First-principles data

DFT (PBEsol) gives perovskite CaTiO3 with 4 Na for Ca and 4 Ta for Ti in 8 formula units (one quasi-random cell, stress-free, space group P1) (remark: not checked against measurements) a lowest optical phonon frequency ω(Γ) for the 40-atom cell with no LO-TO correction of 56 cm^-1 and an ω_max(Γ) (optical modes, 40-atom cell, no LO-TO splitting) of 895 cm^-1.